Computed values

With r2SCAN meta-GGA, we obtain for a Cr$_{3}$Ga/GaN(0001) Schottky junction a specific interface energy γ$_{i}$ of 2.21 J m-2.
Calculations on Mg3La on 4H-SiC(0001) with r2SCAN meta-GGA yield a specific interface energy γ$_{i}$ of 1.08 J m-2.